Q: What does non-SCC DFTB+LJ (tight binding) give for a 2D sheet of 3R-MoS2 (R3m) (2-layer)?
A: The conduction-band effective mass is 0.60 m0.

Task: estimate the PBE+D3(BJ) result for AuGaGeSe2Te2 (C2).
Answer: conduction-band effective mass 0.06 m0

Task: estimate the LDA result for a 2D sheet of P-AuBr (2-layer).
Answer: conduction-band effective mass 0.95 m0

Task: estimate the PBEsol+D3 result for S4Se4Si3Sn (P1).
Answer: conduction-band effective mass 0.40 m0

Task: estimate the WC result for GeO8Sn2Zr (Pm).
Answer: conduction-band effective mass 0.27 m0

Q: What does r2SCAN give for BiO8SbV2 (P422)?
A: The conduction-band effective mass is 0.86 m0.

Task: estimate the PBEsol result for AsH2O10PZn4 (P1).
Answer: conduction-band effective mass 0.39 m0

Task: estimate the LDA result for SnSiGe4N8 (C2/m).
Answer: conduction-band effective mass 0.30 m0

Task: estimate the PBE result for Li3AgC2O6 (P1).
Answer: conduction-band effective mass 1.17 m0

Task: estimate the PBE+D3 result for GeLi4S6Si (Cm).
Answer: conduction-band effective mass 0.90 m0

Task: estimate the PBE result for Ba4O12PbSnZr2 (I4/mmm).
Answer: conduction-band effective mass 0.26 m0

Task: estimate the LDA result for BaSrZr2O6 (Fm-3m).
Answer: conduction-band effective mass 0.47 m0